Calculations on Ti2FeB6 (space group R-3m) with DFT (LDA) (remark: doubtful: it includes the strain energy of another functional's geometry) yield a formation energy per atom of -0.67 eV/atom.
Calculations on triclinic CsGeTeS2 (space group P1) with r2SCAN-L yield an average volume per atom of 35.3 Å^3/atom.
Calculations on rhombohedral Li2TaBiO6 (space group R3) with MACE-MPA-0 (machine-learned potential) yield an average volume per atom of 11.6 Å^3/atom.
Calculations on cubic HfVF6 (space group Fm-3m) with DFT-HSE06 yield a maximum local spin moment of 2.455 μ_B.
Calculations on trigonal Mg2Al2S3Te2 (space group P-3m1) ((0001)-plane biaxial strain: -2.4%) with r2SCAN+D3(BJ) yield a lowest ω_opt(Γ) (< 0 if imaginary) of 31.76 cm⁻¹.
Calculations on tetragonal SrMo2SiGeC (space group P4mm) with DFT-HSE06 yield an average volume per atom of 16.7 Å^3/atom.
Calculations on monoclinic SrAs2 (space group P21/m) with DFT (LDA) yield an electronic density of states near the Fermi level (within about 0.2 eV) of 0.147 states/eV per atom.
With DFT-PBEsol, we obtain for orthorhombic Bi2WO6 (BWO) (space group Aea2) (under uniaxial strain of -2.25% in the [010] direction) a strain energy of 1.850 meV/atom and an axial stress under uniaxial loading (tensile positive) of -1.904 GPa.
Calculations on Sr2GeTe5 (space group Cm) with PET-OMat-S (machine-learned potential) yield a formation energy per atom of -0.79 eV/atom.
Calculations on tetragonal CaAl2Te4 (space group I422) with DFT-r2SCAN yield a computed E_gap of 1.78 eV.
With DFT-r2SCAN, we obtain for HgSO4 (space group Pmn21) a bulk modulus B_0 of 73 GPa.
With DFT-r2SCAN, we obtain for orthorhombic Pt3Au6Zn2Hg (space group Cmm2) an average volume per atom of 16.6 Å^3/atom.
Calculations on ScTa2Ru3 (space group P4/mmm) with DFT-HSE06 yield an electronic density of states near the Fermi level (within about 0.2 eV) of 0.429 states/eV per atom.
With r2SCAN+D3(BJ), we obtain for monoclinic C6N4 (TCNE) (space group P21/c) (under 2 GPa pressure) an average volume per atom of 13.3 Å^3/atom.
Calculations on tetragonal TiAg2 (space group P4/nmm) with vdW-DF-C09 yield an average volume per atom of 16.6 Å^3/atom.
With DFT (LDA), we obtain for Ta3NbAsSb3 (space group Cm) an electronic density of states near the Fermi level (within about 0.2 eV) of 0.252 states/eV per atom.